AM05 run on Nb2NiAl3 in P6_3/mmc, no. 194, +2.4% (10-10) biaxial strain finished: electronic density of states near the Fermi level (within about 0.4 eV) = 0.544 states/eV per atom
HSE06+D3(BJ) run on C2H6O6 in P2_1/c, no. 14 finished: computed band gap = 5.43 eV
rev-vdW-DF2 run on C2F6Se in P2_1/m, no. 11 (remark: doubtful: two programs disagree under rev-vdW-DF2) finished: V/N = 14.2 Å^3/atom
LDA+U run on Rb2UF6 (dirubidium uranium hexafluoride) in P-62m, no. 189 (remark: doubtful; without LO-TO splitting) finished: highest-frequency Γ mode without LO–TO splitting = 462 1/cm
LDA run on beta-plumbous oxide, uniaxial strain ∥ [001]: +1.6%, transverse dimensions constant finished: hole conductivity effective mass (directional harmonic mean) = 4.707 m_e
HSEsol run on BaEr2PdO5 in Immm finished: computed band gap = 0.00 eV
LDA run on NaCaP in F-43m, no. 216 finished: lowest ω_opt(Γ) (< 0 if imaginary) = 206.9 1/cm, mean clamped-ion dielectric constant = 6.128, orientationally averaged refractive index in the long-wavelength limit = 2.475, double refraction (ne − no) = 0.000
LDA run on Al3Te4 in C2/m, on the lattice of Sc3Te4 finished: electronic density of states near the Fermi level (within about 0.2 eV) = 0.252 states/eV per atom
r2SCAN run on RbPuCO5 in P6_3/mmc, no. 194 finished: V/N = 15.2 Å^3/atom
GFN1-xTB (tight binding) run on B6NP4As in P3m1, no. 156 finished: V/N = 11.2 Å^3/atom
PET-OMAD-S+D3(BJ) (machine-learned potential) run on Sb4Se2S3 in C2/c, no. 15 (remark: without LO-TO splitting) finished: highest-frequency Γ mode without LO–TO splitting = 310 1/cm
PBEsol run on CsIF6 (cesium hexafluoroiodate(V)) in R-3m, no. 166 finished: computed band gap = 3.95 eV